Within rev-vdW-DF2, the band of the bend of OH bonded to Ru (one mode per cell) at the reacting site after the step O-Ru(C5H5)* + H2O → O-Ru(OH)* + CpH (earlier: RuCp2 binds at O-H and loses Cp as CpH) on Q³ α-cristobalite SiO2(101) surface (4.9 SiOH nm⁻²) (1.6 nm² cell) (remark: such values missed their lab check in r2SCAN+rVV10; the product may have lower forms) is found to have a band position (harmonic approximation) of 857 1/cm.